Computed values

At the HSE06 (partly with r2SCAN force constants) + T-matrix and Boltzmann transport level, Zr on the C site in 4H-carborundum (P6$_3$mc) (off-center Zr_C at the k site of the 4H polytype, q = +1, 1 unpaired electron, 1×10²⁰ defects cm⁻³, without phonon-carrier scattering, isotropic average) (remark: the same calculation in r2SCAN missed its lab check on dopants that give free carriers; the defect's scattering is probably a little low; leaves out scattering by the defect's spin or reorientation; from a small supercell, whose images affect the defect strongly) shows a lattice thermal conductivity at 300 K (with only the defect's force-constant change) of 217 W/(m K).